First-principles data

amorphous Hf90Nb10 oxide by r²SCAN+rVV10 (remark: a learned potential made the glass) -> material density 9.154 g/cc, tensile modulus 146 GPa, avg. CN of cations 6.49, average bond distance 2.101 angstrom, formation energy -3.64 eV atom⁻¹
glassy Zn0.76Si0.24O1.24 by r²SCAN+rVV10 (remark: a learned potential made the glass) -> material density 4.626 g/cc, tensile modulus 85.6 GPa, avg. CN of cations 4.19, average bond distance 1.905 angstrom, formation energy -2.01 eV atom⁻¹
glassy Si0.77Mg0.23OxNy (N/(N+O) = 0.32) by r²SCAN+rVV10 (remark: a learned potential made the glass) -> material density 2.771 g/cc, tensile modulus 125 GPa, avg. CN of cations 4.16, average bond distance 1.775 angstrom, formation energy -2.31 eV atom⁻¹
glassy In0.48Sn0.26Ga0.13Zn0.13O1.565 by r²SCAN+rVV10 (remark: a learned potential made the glass) -> material density 6.499 g/cc, tensile modulus 115 GPa, avg. CN of cations 5.46, average bond distance 2.092 angstrom, formation energy -1.77 eV atom⁻¹